Calculated properties

At the r2SCAN meta-GGA level, Ge₂SnN₄ (space group Pm) shows an energy of formation of -0.01 eV per atom.
According to DFT (PBEsol), Li₂GeS₃ (space group Cmc2₁) has an energy of formation of -0.91 eV per atom.
According to PET-MAD-S 1.6 (machine-learned potential), In6P5As (space group P3m1) has an energy of formation of -0.37 eV per atom.
At the DFT (PBE) level, hafnium aluminum carbide (Hf₅Al₂C₃) (space group R3̄m) shows an energy of formation of -0.80 eV per atom.
At the PW91 level, Ni₂GeSi (space group Pmn2₁) shows an energy of formation of -0.34 eV per atom.
At the MACE-MPA-0+D3(BJ) (machine-learned potential) level, ZrSSe (space group P3m1) shows an energy of formation of -1.50 eV per atom.
According to r2SCAN meta-GGA, tungsten molybdenum silicide (WMo₂Si₆) (space group C222) has an energy of formation of -0.37 eV per atom.
According to DFT (PBEsol), YPb₂ intermetallic (space group P6/mmm) has an energy of formation of -0.26 eV per atom. Experiment gives YPb2 (phase not stated) a formation enthalpy of -111.7 kJ/mol (direct isoperibol calorimetry).
According to TPSS, CuPF₄ (space group R3̄m) has an energy of formation of -1.24 eV per atom.
According to PBE+U, europium manganese oxide (Eu₂Mn₃O₅) (space group Immm) has an energy of formation of -2.34 eV per atom.
At the PET-OMat-S (machine-learned potential) level, Ga2AlN3 (space group P3m1) (P3m1 order with 33% unlike pairs) shows an energy of formation of -0.83 eV per atom.
According to DFT (PBE), hafnium zirconium oxide (HfZrO₄) (space group I4̄m2) (remark: doubtful: it includes the strain energy of another functional's geometry) has an energy of formation of -3.51 eV per atom.
According to DFT (PBEsol), IrCu intermetallic (space group R3̄m) (initial structure: C2/m) has an energy of formation of 0.10 eV per atom.
At the r²SCAN+rVV10 level, niobium silicide (Nb₅Si₃) (space group I4/mcm) (remark: doubtful: it includes the strain energy of another functional's geometry) shows an energy of formation of -0.74 eV per atom. In the lab, it shows a formation enthalpy of -451.9 kJ/mol (tetragonal, 298 K).
At the DFT (PBEsol) level, Li2Pt5Zn5 (space group Cmm2) shows an energy of formation of -0.35 eV per atom.
At the DFT (PBEsol) level, barium mercury copper oxide (Ba₂HgCuO₄) (space group P4/mmm) shows an energy of formation of -1.68 eV per atom.